amorphous MgSiO3, reaction Si-O + HCl → Si-Cl + H-O of one molecule with one Si-O bond, mean over 3 typical bonds; rev-vdW-DF2 on r²SCAN+rVV10 geometries (remark: the same calculation in r2SCAN+rVV10 missed its lab check on reaction energies; a learned potential made the glass; the search is unsure in glasses with a metal; many such bonds gave no path); net reaction energy E_rxn (reference: molecule in vacuum and empty glass matrix, negative values favorable) 1.30 eV
amorphous InGaZnO_x (In/Ga/Zn molar ratio 1/3/6), O atom (bonded to 1 In, 1 Ga and 2 Zn; 2.75 Å from the defect) at an O vacancy holding one H (charge -1; as H on metal; the missing O was bonded to 1 In, 1 Ga and 2 Zn; nearest metals Zn at 1.5 Å, Ga at 1.7 Å, Zn at 2.0 Å, In at 2.6 Å and Ga at 3.5 Å); r2SCAN (remark: such values missed their lab check; a learned potential made the glass; metals trap two of the electrons, and in HSE06 such forms are almost never as stable as charge +1); ¹⁷O quadrupole coupling constant (C_Q) -2.26 MHz; electric-field-gradient (EFG) asymmetry η 0.49
S diffusion into the Ru(0001) surface, areal density 1.7 S nm⁻², inward hop from the lowest-energy on-surface site to the lowest-energy site between 2.15 and 4.3 Å deep; r²SCAN+rVV10 + harmonic transition-state theory on rescaled rev-vdW-DF2 geometries and vibrations (remark: not checked against measurements; the saddle leads to a state with a displaced host atom); rate constant at 200 °C expressed as log₁₀(k/s⁻¹) -63.1; rate constant at 300 °C expressed as log₁₀(k/s⁻¹) -49.9; rate constant at 400 °C expressed as log₁₀(k/s⁻¹) -40.6
monoclinic Hf0.5Zr0.5O2 (P21/c) alloyed with Al and V at 9.38% and 9.38% of the metal sites, respectively, no applied stress, one SQS realization with cell contents Hf13Zr13Al3V3O64; LDA; ⟨ε^S⟩, static relative permittivity 21.0; lowest principal low-frequency permittivity at constant strain, electronic plus ionic 16.3; median principal value of the static relative permittivity tensor, constant strain 22.4; highest principal component of the static clamped-strain permittivity 24.1
gaseous Mn(OH)(Me-amd), name: (N,N'-dimethylacetamidinato)(hydroxo)manganese; binary-encounter-Bethe (BEB) theory on Hartree-Fock orbitals with an ωB97M-V threshold (remark: not checked against measurements; its ionization threshold is unsure); electron-impact ionization rate constant (Maxwellian EEDF, Te = 2 eV) 6.3e-16 m³/s; electron-impact ionization rate constant (Maxwellian EEDF, Te = 3 eV) 4e-15 m³/s; electron-impact ionization rate constant (Maxwellian EEDF, Te = 5 eV) 2.3e-14 m³/s; electron-impact ionization rate constant (Maxwellian EEDF, Te = 10 eV) 1.2e-13 m³/s
bixbyite indium oxide, Te substituting for O, μ_tot(q = +6) = 0 μB, μ_tot(q = +5) = 1 μB, q = +6 in a metastable atomic configuration; DD-r²SCAN (remark: it has rearranged away from the named sites; a lower state was found; one charge is never the lowest (negative U); an unsure charge correction; the host also self-traps holes; such values missed their lab check); Eem for hole capture at q = +5 (vertical, if radiative) 0.07 eV
amorphous Sc2O3, one Kr atom, at one cell's lowest site, centred 0.8 Å from the nearest atom of the undisturbed glass, closest contact Kr to O 2.69 Å, at rest; r²SCAN+rVV10 (remark: a learned potential made the glass; bonds of the glass change); largest harmonic wavenumber of the guest species with the host immobilized 200 cm^-1; harmonic vibrational frequency of the guest's 2nd highest mode with the glass atoms frozen 150 cm^-1; harmonic vibrational frequency of the guest's 3rd highest mode with the glass atoms frozen 120 cm^-1
N on O's site near the interface of SiO2 on Si3N4, 0.3 Å into the amorphous SiO2 from interface 2, at a site bonded to 2 Si; r2SCAN (remark: one site in one model; the same calculation in HSE06 missed its lab check); effective U for charge state 0 1.89 eV